First-principles data

When a (100)-oriented tetragonal BaAg3In surface (space group I4mm, tetragonal) (slab thickness = 7.5 Å) is calculated with HSE06, the calculated bandgap is 0.0 eV.
When orthorhombic Zn8N4HF3 (space group C222, orthorhombic) is calculated with r²SCANh, the calculated bandgap is 2.4 eV.
We ran HSE06 on the point defect H_F in rhombohedral K2TlGaF6 (space group R-3, rhombohedral) (site fraction 1/18) and found that its substitution energy E_sub is 4.4 eV.
When the point defect Br_S (site 3 of 3) in hexagonal La3TiAlS7 (space group P63, hexagonal) (site fraction 1/14) is calculated with PBEsol (remark: doubtful), the spin polarisation of the electronic states near the Fermi level is 33.14 %.
We ran HSE06 on the neutral point defect Ga_Sb in hexagonal Ti7Nb3Ga3Sb3 (space group P-62m, hexagonal) (32-atom host supercell, chemical potentials taken from the elemental phases) (remark: doubtful: it includes the strain energy of another functional's geometry) and found that its E_form is 0.2 eV.
When a (110)-oriented monoclinic NiSn6Bi surface (space group C2/m, monoclinic) (slab thickness = 17.1 Å) is calculated with HISS (remark: doubtful: it includes the strain energy of another functional's geometry), the surface energy per unit area is 0.5 J m⁻².
We ran MACE-MPA-0 (machine-learned potential) on CrB-type yttrium monosilicide (space group Cmcm, orthorhombic) and found that its cell volume per atom is 22 Å3/atom.
When ZnBi2F8 (space group C2/m) is calculated with HSE06, the calculated minimum direct band gap is 6.244 eV.